Computed values

Formula; Space group; Method; Result
Rh3InPbS2; R-3m; r2SCAN; mean atomic volume 18.4 Å³ per atom
HfO2; C2/m; r2SCAN; magnetic moment 0.00 μ_B/atom
BaMg2RhH8; Pmmm; PBEsol; mean atomic volume 11.1 Å³ per atom
Li3NbO4; Pmn21; PBE0; "calculated minimum direct band gap 8.06 eV; density 3.29 g/cc"
ZrFeSi; Pnma, no. 62; r2SCAN; mean atomic volume 15.4 Å³ per atom
Li4FeSb2; Pma2, no. 28; r2SCAN; "density 4.08 g/cc; energy relative to the most stable decomposition products 84 meV atom⁻¹; cohesive energy per atom 2.78 eV/atom"
Li3Al2; R-3m, no. 166; PBEsol with the coupling to phonons; Sommerfeld coefficient 2.89 mJ/(mol K²)
Cu2MoTe4; I-42m, no. 121; HSE06; calculated minimum direct band gap 0.99 eV